DFT results

a free-standing (111) film of 5 cation layers cut from monoclinic (P21/c) HfO2, with 4 × (O replaced by NH) on each face per 49 Å² cell; one-shot HSE06 on r2SCAN+rVV10 orbitals and geometries (remark: not checked against measurements; sensitive to the arrangement of H; the k-mesh can miss a band edge); ionisation energy (mean of both faces) 5.70 eV; electron affinity (mean of both faces) 0.89 eV; calculated band gap (counting any surface states) 4.82 eV
unsupported 6-cation-layer ZrO$_2$ (010) slab cleaved from the monoclinic P21/c phase, 1×2 surface cell, no adsorbates; HSE06 on r2SCAN+rVV10 geometries (remark: not checked against measurements; the k-mesh can miss a band edge); ionisation energy (mean of both faces) 8.93 eV; electron affinity (mean of both faces) 3.80 eV; calculated band gap (counting any surface states) 5.13 eV